Task: estimate the r2SCAN meta-GGA result for an O atom (bonded to 1 In, 1 Ga and 1 Zn; 2.72 Å from the defect) at an O vacancy (charge +2; the missing O was bonded to 1 In and 3 Zn; nearest metals Zn at 2.0 Å, Zn at 2.0 Å, In at 2.4 Å, Zn at 2.5 Å and Zn at 2.9 Å) in amorphous In-Ga-Zn oxide (In:Ga:Zn = 1:3:6) (remark: not checked against measurements; a learned potential made the glass; without the cell's charged background, about 0.2 eV higher per unit of positive charge; with the core hole its sign may differ).
Answer: initial-state ΔBE(O 1s) vs. the O mean in the defect-free film 0.37 eV and initial-state oxygen 1s core-electron binding energy minus that of the same atom without the defect 0.25 eV